Computed values

| crystal | symmetry | system | functional | remark | result |
|---|---|---|---|---|---|
| 2H-MoSe$_2$ (P63/mmc) with a substitutional Sn_Mo density of 6.7×10²⁰ cm⁻³ (4.17% of the Mo sublattice) | - | bulk layered structure, periodically repeated neutral impurities, r2SCAN+rVV10 lattice of the pure host, spin-orbit coupling not included | TASK on r²SCAN+rVV10 geometries | not checked against measurements | magnetic moment per dopant 2 μB; magnetic moment on Sn 0.01 μB; magnetic moment on Sn's neighbors -0.03 μB |
| bare Ta(110) | - | reaction Si2H6 → SiH3* + SiH3* (dissociative adsorption), 1.23 nm² cell | RPBE//r²SCAN+rVV10 | not checked against measurements; other bonds change too | reaction energy (from the separated reactants to the product) -3.96 eV |
| Al(C$_2$H$_5$)$_2$F(ads) → Al(C$_2$H$_5$)F(ads) + C$_2$H$_5$(ads) on Al-terminated ZrAl3-type ZrAl$_3$(110) | - | - | r²SCAN+rVV10//rev-vdW-DF2 | this method puts whole depositions too far uphill | reaction energy (each species adsorbed separately) 0.06 eV |
| gaseous SiH(CH3)(N(CH3)2)2 | - | - | ωB97X-D3(BJ) | - | dipole moment 0.66 D |
| Pt (platinum) | Fm$\bar{3}$m | [11$\bar{2}$]-oriented open step edge on the (111) face, vicinal model: unreconstructed (465), single-height steps, terrace width = 13.8 Å | DFT-PBEsol | - | lowering of the step energy by relaxation (per period) 515 meV; number of missing neighbours per period (within 3.32 Å, beyond the terraces') 4; step period 4.80 Å; step height 2.26 Å |
| CH$_3$CH$_2$I adsorbed on Ru(0001) already carrying 5.9 Cl adatoms per square nanometre | - | lateral cell area: 1.02 nm² | RPBE//rev-vdW-DF2 | the same calculation in rev-vdW-DF2 missed its lab check on clean surfaces | adsorption energy (negative if bound) -0.15 eV; change in adsorption energy from the clean surface (positive if weaker) 0.29 eV |
| diffusion of Ag along the Σ11 (113)[1$\bar{1}$0] symmetric tilt GB in fcc Cu | - | - | DFT-PBEsol | the same calculation in r2SCAN missed its lab check | migration barrier of the pair of substitutional Ag and a vacancy on Cu sites (along [1-10]) 0.65 eV; migration barrier of the pair of substitutional Ag and a vacancy on Cu sites (along [33-2]) 1.08 eV |
| loss of one H atom from adsorbed HCHO to the Ir(100) surface, leaving HCO* and H* | - | - | RPBE//rev-vdW-DF2 | not checked against measurements | reaction energy (each species adsorbed separately) -0.74 eV |
| alpha-Al2O3 | R-3c | Ca on Al's site next to La on Al's site, charge 0, spin 1/2, about C1 symmetry, nucleus: O with 2 Al at 1.87 to 1.92 Å, 1 O at 2.14 Å, 1 La at 2.18 Å and 1 Ca at 2.24 Å, 2.14 Å from the atom with the most spin | r²SCAN on HSE06 geometries | in a test radical the isotropic part was over 25% off the all-electron value | isotropic ¹⁷O hyperfine coupling a -82.7 MHz; axial ¹⁷O hyperfine coupling b (A∥ = a + 2b) -65.1 MHz |
| an extra B atom in amorphous TaC | - | relaxed from the largest voids, mean over sites | DFT-r2SCAN | this method missed its lab check; a learned potential made the glass; the glass settled further at some sites; single hops understate the barrier to diffusion | barrier of the easiest single hop 0.87 eV; solution energy at the easiest hop's saddle (against bulk B) 1.11 eV |
| a-InGaZnO$_4$ terminated by OH at an areal density of 6.9 nm⁻² | - | band of the bend of OH bonded to Ga and W (mixed with the W-F stretch of F bonded to W; the lower in wavenumber of 2 such; one mode per cell) at the reacting site before the step O-H* + O-WF5* → (O)2WF4* + HF (earlier: WF6 binds at O-H and loses F as HF), A$_{cell}$ = 1.2 nm² | rev-vdW-DF2 | such values missed their lab check in r2SCAN+rVV10; one small patch, and a learned potential made the glass | harmonic wavenumber 662 cm-1 |
| reaction MoH2(EtCp)2* → MoH2(cyclo[C(CH2CH2)CHCHCHCH])(EtCp)* + H* on Mo(110) precovered with 1.7 (EtCp) per nm² | - | lateral cell area: 1.75 nm² | rev-vdW-DF2 | this method missed its lab check on clean surfaces' barriers; an adsorbate's ring lies on the surface, and has nearly left its metal | activation barrier from the adsorbed reactant 1.19 eV |
| amorphous oxide with a metal composition of In:Ga:Zn = 2:1:3 | - | O atom (bonded to 2 In, 1 Ga and 1 Zn; to 2 In, 1 Ga and 2 Zn without the defect; 3.39 Å from the defect) at interstitial H (charge -1; as a hydroxyl; nearest metals Zn at 2.4 Å, Zn at 2.5 Å, Ga at 2.5 Å, In at 2.8 Å and Ga at 3.0 Å) | DFT-r2SCAN | such values missed their lab check; a learned potential made the glass; metals trap two of the electrons, and in HSE06 such forms are almost never as stable as charge +1; includes a lasting rearrangement of the glass | quadrupole coupling C_Q of ¹⁷O -0.62 MHz; field-gradient asymmetry η 0.81 |
| NH$_2$ adsorbed on η2-CuAl(001) terminated by Al and Cu (axes b < c < a) | - | - | r²SCAN+rVV10//rev-vdW-DF2 | the same calculation in rev-vdW-DF2 missed its lab check | formation energy (against NH3(g) and H2(g)) -1.25 eV |
| ZnO (zinc oxide) | - | Ir dopant on a Zn site, total magnetic moment 1 μB for q = +2 and 2 μB for q = +1 | DFT-r2SCAN | such values missed their lab check | relaxation energy (charge +2, from the geometry of charge +1) 0.89 eV; Huang Rhys factor (charge +2, from the geometry of charge +1) 32; effective phonon energy (charge +2, along the +2/+1 configuration coordinate) 24 meV; effective phonon energy (charge +1, along the +2/+1 configuration coordinate) 22 meV |
| F loss from TiF$_4$* to form TiF$_3$* and F* on the Si-terminated (111) facet of C54-type TiSi$_2$ already bearing 10.3 Cl adatoms per nm² | - | lateral cell area: 1.36 nm² | RPBE//rev-vdW-DF2 | the surface itself rearranges; the layer rearranges into a lower form than its reference; counts from the reactant's rearranged layer; the top may be too high, as its layer is in a higher form than the reactant's; may include a further rebuilding of the surface; a lower path, on which other bonds change too, may exist; only an estimate, as no saddle converged; the reactant is unbound in this method, so this means little | activation barrier from the adsorbed reactant 3.61 eV |